We ran r2SCAN+rVV10 on the reaction BCl3(g) → BCl2* + Cl* (dissociative adsorption) at the two atoms of one dimer (bare Ge and bare Ge) on otherwise Cl-terminated Ge(001)-(2×1) (A = 2.56 nm² per surface cell) and found that its zero-point correction to the activation barrier (from the adsorbed state) is -0.01 eV, its zero-point correction to the transition-state energy (relative to the separated reactants) is 0.00 eV, its zero-point correction to the adsorption energy before reaction is 0.02 eV and its zero-point correction to the reaction energy (from the separated reactants to the product) is 0.02 eV.
When an In atom (bonded to 5 O; to 6 O without the defect; 2.67 Å from the defect) at an O vacancy (charge +2; the missing O was bonded to 2 In and 2 Zn; nearest metals Zn at 2.3 Å, Zn at 2.4 Å, In at 2.4 Å, In at 2.7 Å and Zn at 2.9 Å) in amorphous In-Zn oxide (In:Zn = 1:5) is calculated with DFT-r2SCAN (remark: not checked against measurements; a learned potential made the glass; without the cell's charged background, about 0.2 eV higher per unit of positive charge; with the core hole its sign may differ), the initial-state In 1s binding-energy shift (relative to its element's mean in the defect-free film) is 0.49 eV and the initial-state In 1s binding-energy shift (relative to the same atom without the defect) is 0.62 eV.
When W on Hf's site next to interstitial H in HfZrO4 [Pc] (polar orthorhombic phase, Hf and Zr in alternate (001) planes, charge -2, spin 1/2, about C1 symmetry, nucleus: O with 1 Hf at 2.04 Å, 1 W at 2.06 Å, 1 Zr at 2.06 Å and 1 H at 2.20 Å, 2.06 Å from the atom with the most spin) is calculated with PBEsol on HSE06 geometries, the isotropic ¹⁷O hyperfine coupling a is 2.01 MHz, the axial ¹⁷O hyperfine coupling b (A∥ = a + 2b) is -5.85 MHz, the quadrupole coupling eQVzz/h of ¹⁷O is -2.77 MHz and the net spin on the atom (in its Voronoi cell) is 0.048 electrons.
We ran RPBE//rev-vdW-DF2 on IrO(hfac)* → Ir(hfac)* + O* on Ir(100) (hfac: hexafluoroacetylacetonate) (remark: the barrier may be far too high, as the path may not begin at the reactant's lowest pose) and found that its activation barrier from the adsorbed reactant is 0.84 eV.
When the surface step Ru(acac)3* → Ru(CH₃C(O)CHC(CH₂)O)(acac)2* + H* on a slab of Ru(0001) carrying 5.7 preadsorbed CO per nm² (1.59 nm² cell, acac: acetylacetonate) is calculated with optB88-vdW//rev-vdW-DF2 (remark: the same calculation in rev-vdW-DF2 missed its lab check on clean surfaces' barriers; any barrier to entering the layer is left out), the energy of the transition state relative to the gas-phase reactant is -2.64 eV.
We ran DFT-HSE06 on the V_N–Sc_Al pair in wurtzite aluminum nitride (charge -1, spin 1, about Cs symmetry, nucleus: Al with 3 N at 1.92 to 1.94 Å, 2.87 Å from the atom with the most spin, mean of 2 alike) (remark: the isotropic part lacks core polarization) and found that its principal ²⁷Al hyperfine value (smallest in size) is 120 MHz, its principal ²⁷Al hyperfine value (middle in size) is 124 MHz and its principal ²⁷Al hyperfine value (largest in size) is 149 MHz.
We ran HSE06 ΔSCF on r2SCAN+rVV10 geometries on a C atom (in C4H12NSi; bonded to 3 H and N; 2.5 Å above the adsorbate-free surface's top heavy atom) of reacted SiMe2(NMe2)2 (split into C4H12NSi (on Ga and O) and C2H6N (on Ga)) on clean β-Ga₂O₃(010) surface (coverage 0.73 × 10¹⁴ cm⁻²) (remark: its lab check passed, but had no case like this; the surface is metastable, as it has a lower form; other products may be lower) and found that its core-level C 1s binding energy (from the vacuum level of the adsorbate-free surface, calibrated to one measured line) is 292.13 eV.
When F⁻ attack on an AlCl₂(H₂O)-NHAl(OH)₂(H₂O) cluster representing AlN with Al–N bond rupture in aqueous medium (microsolvated by 3 extra waters, 1 mol/L etchant, metal binds the entering ligand first) is calculated with ωB97M-V/SMD//B3LYP-D4 (remark: this method missed its lab check; the change with temperature is unreliable; the metal has fewer neighbors than in many solids, so may react far more easily than its film; the metal may hold too few waters; ωB97M-V's barriers on metals are below measured ones; forms with a further bridge, which can be much lower, were left out), the Gibbs energy barrier at 80 °C (largest rise from the reactants or any minimum reached first) is 57.6 kJ/mol and the log10 of the Eyring rate per bond in s⁻¹ (80 °C, 1 mol/L of etchant) is 4.4.